Calculated properties

Q: What does r2SCAN+rVV10 give for a (110)-oriented TiFeCoSn surface (space group F-43m) (6.3 Å thin film) (remark: doubtful)?
A: The magnetization M is 0.8 Bohr magnetons per atom.

Q: What does rMS-RPBEl give for a (001)-oriented film of CrAl12 (roughly 8 angstroms thick)?
A: The magnetization M is 0.1 Bohr magnetons per atom.

Q: What does LDA give for Mn4VFeAl2 (space group P4/mmm)?
A: The magnetization M is 0.6 Bohr magnetons per atom.

Q: What does r2SCAN+rVV10 give for a (10-10)-oriented PdNi5 surface (space group P-3m1) (6.6 Å thin film)?
A: The magnetization M is 0.7 Bohr magnetons per atom.

Task: estimate the r2SCAN+SOC result for a (100)-oriented Fe5Ga surface (space group C2/m) (3.4 Å thin film).
Answer: magnetization M 2.4 Bohr magnetons per atom

Task: estimate the PBEsol result for a (110)-oriented film of Ti6C5 (~9 Å thick, outermost Ti replaced by Nb).
Answer: magnetization M 0.0 Bohr magnetons per atom

Q: What does PBEsol give for Zr2Mn3Ge4 (space group Fmmm)?
A: The magnetization M is 0.6 Bohr magnetons per atom.

Task: estimate the r2SCAN result for a (100) film of CsVS3 (about 10 Å thick (on the ordered crystal's own axes)).
Answer: magnetization M 0.2 Bohr magnetons per atom